First-principles data

We ran PBEsol on Zr3NbN4 (space group Pm-3m) (remark: doubtful: it includes the strain energy of another functional's geometry) and found that its mixing enthalpy with respect to Fm-3m ZrN and Fm-3m NbN is 8.131 meV/atom.